Calculated properties

Compound	Space group	Functional	Remark	Energy relative to the composition-weighted average of BaZrO₃ and SrZrO₃ in their P63/mmc forms [meV/atom]
Ba2SrZr3O9	P63/mmc	MACE-MPA-0 (machine-learned potential)	doubtful: the cell and its end members may not have kept one structure	8.949